## Ti3Ir2AgGaAl2 [Amm2]
GAM results
electronic density of states near the Fermi level (within about 0.2 eV): 0.543 states/eV per atom